DFT results

We ran r²SCAN on La8Nb7O22 in Ccc2 and found that its electrons per atom (filled shells, O 2p) is 4.8 and its band centre from the Fermi level (filled shells, O 2p) is -5.76 eV.